Simulation summary

Q: What does HSE give for Mo2ZrC2 [Immm]?
A: The density of states within about 0.2 eV of the Fermi energy is 0.428 states/eV per atom.

Task: estimate the LDA result for GaCdTiMg [Pmmm] (under biaxial strain of -1.5% in the (010) plane, other dimensions fixed).
Answer: theoretical VBM–CBM gap 0.00 eV

Q: What does SOGGA give for C26H12Br4GaS14 [P21/m] (biaxial ε∥ = +0.8%, (001) plane)?
A: The density of states within about 0.4 eV of the Fermi energy is 0.057 states/eV per atom.

Q: What does r²SCAN give for NiVSi [Pnma] (biaxial ε∥ = -2%, (010) plane)?
A: The density of states within about 0.4 eV of the Fermi energy is 0.748 states/eV per atom, the energy relative to the unstrained structure is 7.555 meV/atom and the mean in-plane stress σ∥ (positive = tensile) is -5.228 GPa.

Task: estimate the MACE-MPA-0 (machine-learned potential) result for Cu2USr2S5 [C2/m] (under uniaxial strain of +3% in the [001] direction).
Answer: mean atomic volume 22.3 Å³ per atom

Q: What does TASK give for Al12NiCo3Ta8 [R-3m] (P = 2.5 GPa)?
A: The theoretical VBM–CBM gap is 0.00 eV.

Q: What does MACE-MPA-0 (machine-learned potential) give for AuMn3V2 [P63/mmc]?
A: The formation energy per atom is 0.09 eV atom⁻¹.

Task: estimate the LDA+U result for FeGaO3 [P63/mmc] (spins up-up-down-down).
Answer: largest on-site spin moment 4.285 μ_B and energy relative to the FM-initialized state -0.964 meV per Fe atom
Experiment gives FeGaO3 (Pc2_1n, Pna21) an ordered moment of 4.5 μB (for Fe, Fe2 site).